single Fe atom on freestanding pristine monolayer MoSe$_{2}$ in the 1H phase | r2SCAN+rVV10 (remark: not checked against measurements) | barrier to pass through the sheet from where it lands 0.90 eV
elementary step Ta((CH$_{3}$)$_{3}$CNH$_{2}$)(NH$_{2}$)* → Ta(NH$_{2}$)* + (CH$_{3}$)$_{3}$CNH$_{2}$* over ε-TaN(10$\bar{1}$1) with N termination | RPBE//rev-vdW-DF2 | activation barrier from the adsorbed reactant 1.18 eV
H_i defect in amorphous In-Zn oxide, cation ratio In:Zn = 1:3, N = 153 atoms, sample 4, E$_{F}$ − E$_{CBM}$ = 0, with respect to ½H$_{2}$ | HSE06 (relaxed in HSE06) (remark: a learned potential made the glass; not checked against measurements) | formation energy at the most stable site (charge +1) -0.91 eV | formation energy at the most stable site (charge -1, counting only the hydride at -1) 1.05 eV
CH$_{3}$N(ads) → CH$_{2}$N(ads) + H(ads) on the W(110) surface | RPBE//rev-vdW-DF2 | activation barrier from the adsorbed reactant 0.62 eV
amorphous In-Ga oxide (In:Ga = 1:2), Ga atom (bonded to 4 O; 3.70 Å from the defect) at an O vacancy holding two H (charge +2; as one H on metal and a hydroxyl; the missing O was bonded to 1 In and 2 Ga; nearest metals Ga at 1.8 Å, In at 2.1 Å, Ga at 2.2 Å, In at 3.3 Å and Ga at 3.6 Å) | DFT-r2SCAN (remark: such values missed their lab check; a learned potential made the glass; the structure isn't a minimum in HSE06) | quadrupole coupling C_Q of ⁷¹Ga -12.5 MHz | field-gradient asymmetry η 0.70
thermal ALD of PtSi on Si-terminated PtSi(011) (axes b < a < c) from Pt(CH2CHCH2)2, then SiCl4, then H2, doses: 10 Pa for 2 s then 100 Pa for 10 s then 100 Pa for 10 s, with 5 s purges | a mean-field microkinetic model on rev-vdW-DF2 (worse than guessing on published processes) (remark: this model missed its lab check; growth from the precursor alone may be false; the model has no sink for the precursor's carbon, so any that stays limits growth; saturation is unsure, as dense layers rebuild the surface; no growth of PtSi, with solid C favoured; that may be false, as this functional puts deposition too far uphill) | net Pt growth per cycle (100 °C) 0.00 atoms/nm² | net Si growth per cycle (100 °C) 0.00 atoms/nm²
the gas-phase dissociative electron attachment e⁻ + NiCl → Ni + Cl⁻ | CCSD(T)//ωB97X-D3(BJ) (remark: not checked against measurements) | thermochemical threshold energy at 0 K 0.27 eV
clean (100)-oriented MgO surface, C atom (bonded to H, N and 2 C; one of 2 alike) of intact adsorbed SiH3(NiPr2), adsorbate coverage of 0.71 per nm² | HSE06 ΔSCF on r2SCAN+rVV10 geometries (remark: not checked against measurements) | core-level C 1s binding-energy shift (relative to C bonded to H, N and 2 C in gaseous SiH3(NiPr2)) -1.61 eV
4H-SiC [P63mc], Cr on Si's site, on the 2b site with 4 C neighbours at a mean 1.89 Å, in the growth that favours it most, with chemical potentials relative to the elements of -0.01 eV for Cr and -0.59 eV for Si | r2SCAN with HSE06 band edges (remark: an unsure finite-size correction; not checked against measurements) | formation energy with Fermi level at valence band top (charge -3) 11.60 eV
single H2O inserted into amorphous In-Ga-Zn oxide (1:1:2 cation ratio) as an intact molecule or an OH pair, charge 0, as two hydroxyls, with O bonded to Zn at 1.94 Å, Zn at 2.00 Å, In at 2.35 Å, and O bonded to Zn at 2.05 Å, In at 2.21 Å | DFT-r2SCAN (remark: a learned potential made the glass) | highest harmonic wavenumber of the defect's atoms, with the host held 3739 cm-1 | mean Bader charge of that O -1.25 e
amorphous Al$_{2}$O$_{3}$ with 7.2 OH/nm², reaction O-H* + MoCl5 → O-MoCl4* + HCl at a full inhibitor layer of methanesulfonic acid (bound by MeSO3H + OH* → CH3SO3* + H2O; 3.6 per nm²), 1.11 nm² supercell, gas pressure 10 Pa | transition-state theory on r2SCAN+rVV10 (remark: not checked against measurements; a surface atom is drawn up, over an unknown barrier; an unconfirmed saddle; one patch of a glass that a learned potential made; other bonds change too; the slab has a lower form; with estimated vibrations) | log10 of the prefactor of the reaction from the adsorbed state in s⁻¹ (400 °C) 13.2 | log10 of the rate constant of the reaction from the adsorbed state in s⁻¹ (400 °C) -1.1
single layer of SnS-type SnS, ε$_{armchair}$ = -2%, zigzag axis fixed, relaxed from a polar configuration | r2SCAN+rVV10 (remark: not checked against measurements) | theoretical band gap 1.80 eV
Al(CH$_{3}$CH(CH$_{2}$)CH$_{3}$)2* + TiF$_{4}$* → Al(CH$_{3}$CH(CH$_{2}$)CH$_{3}$)2F* + TiF$_{3}$* on the Al-terminated Al$_{3}$Ti(110) surface | harmonic transition-state theory on rev-vdW-DF2 (remark: this method missed its lab check on barriers; the barrier may be too low, as DFT didn't follow the whole path) | log10 of the forward rate constant in s⁻¹ (200 °C, per site at unit coverages) 1.2 | log10 of the forward rate constant in s⁻¹ (300 °C, per site at unit coverages) 3.3 | log10 of the forward rate constant in s⁻¹ (400 °C, per site at unit coverages) 4.8 | log10 of the backward rate constant in s⁻¹ (300 °C, per site at unit coverages) 7.6
C5H5 adsorbed on the Ni/Si-terminated NiSi(111) surface, slab area 1.54 × 10⁻¹⁴ cm² per cell | RPBE//rev-vdW-DF2 (remark: not checked against measurements; the surface itself rearranges) | mean formation energy per adsorbate (3.9 per nm², against CH4(g) and H2(g)) 6.76 eV
wet-etch step in which H$_{3}$PO$_{4}$ in water breaks the In-N bond of the InN cluster model In(OH)$_{2}$(H$_{2}$O)-NHIn(OH)$_{2}$(H$_{2}$O), with 3 extra explicit water molecules and 1 M etchant, route where the new group first attaches to the metal | PBE0-D3(BJ)/SMD//B3LYP-D4 (remark: this method missed its lab check; the change with temperature is unreliable; the metal has fewer neighbors than in many solids, so may react far more easily than its film; the metal may hold too few waters; ωB97M-V's barriers on metals are below measured ones; forms with a further bridge, which can be much lower, were left out) | log10 of the Eyring rate per bond in s⁻¹ (80 °C, 1 mol/L of etchant) 2.0 | log10 of the Eyring rate per bond in s⁻¹ (160 °C, 1 mol/L of etchant) 4.0
ZrO$_{2}$ (zirconium dioxide) [P4$_{2}$/nmc, no. 137], tetragonal structure, in shear on (010) along [100], other stresses relaxed | DFT-r2SCAN | strain energy (at 1.4% shear strain) 1.2 meV/atom | strain energy (at 3.5% shear strain) 7.4 meV/atom | strain energy (at 7% shear strain) 29.2 meV/atom